First-principles data

Pb3HgS3Se (space group R3m, rhombohedral) was studied in TASK, where its me* equals 0.28 mₑ.

C10H6Cl2N2S2 (space group P-1) (at 3 GPa) was studied in r²SCAN, where its me* equals 0.84 mₑ.

Within GGA-PBEsol, MgAg2HfSe4 (space group I-4, tetragonal) is found to have a me* of 0.37 mₑ.

Within r2SCAN+rVV10, C4H15B11Br6Sn (space group P-1, triclinic) is found to have a me* of 0.93 mₑ.

Within SCAN+rVV10, Sr2CdZnO2S2 (space group P3m1, trigonal) is found to have a me* of 0.27 mₑ.

PbSnS2 (space group Amm2, orthorhombic) (+2% biaxial strain in the (001) plane, other dimensions held) was studied in TASK (remark: doubtful: the k-points may have missed a band edge, or a crossing of bands), where its me* equals 0.24 mₑ.

Within WC, Sr2CdH6 (space group P-3m1, trigonal) is found to have a me* of 0.34 mₑ.

CCl2F3I (space group Cmce) was studied in r2SCAN+D3(BJ) (remark: doubtful), where its me* equals 3.37 mₑ.